First-principles data

Q: What does PBEsol ΔSCF on r2SCAN+rVV10 geometries give for a surface O atom (bonded to H and Si, and to Hf of the adsorbate; level with the adsorbate-free surface's top heavy atom) beside the adsorbed product of the step O-H* + Hf(NEt2)4 → O-Hf(NEt2)3* + HNEt2 on α-cristobalite SiO2(101) surface with 4.9 single silanol groups per nm² (coverage 0.61 per nm²) (remark: its lab check passed, but had no case like this; the product may have lower forms)?
A: The core-level O 1s binding energy (from the vacuum level of the adsorbate-free surface, calibrated to one measured line) is 538.63 eV and the core-level O 1s binding-energy shift (relative to the substrate's own line) is 0.68 eV.